[RPBE ΔSCF on r2SCAN+rVV10 geometries] (111)-oriented TiN with one NH on every N site of the next growth layer, surface Ti atom (bonded to 3 N, and to O of the adsorbate; 0.7 Å above the adsorbate-free surface's top heavy atom) beside reacted H2O2 (split into O (on Ti) and H2O (with no bond to the surface)), coverage 1.08 × 10¹⁴ cm⁻² (remark: its lab check passed, but had no case like this; an idealized termination; other products may be lower): ΔBE(Ti 2p3/2) vs. the substrate peak = 0.48 eV
[HSE06 ΔSCF on r2SCAN+rVV10 geometries] hydroxylated anatase TiO2(001), with 4.7 terminal OH per nm², Ti atom (in I2Ti; bonded to 2 I, and to 2 O of the surface) of the adsorbed product of the step O-H* + O-TiI3* → (O)2TiI2* + HI (earlier: TiI4 binds at O-H and loses I as HI), coverage 0.78 per nm² (remark: its lab check passed, but had no case like this; the real surface's full reconstruction is left out; the product may have lower forms; less sure for a transition metal in a compound): ΔBE(Ti 2p3/2) vs. the substrate peak = -1.24 eV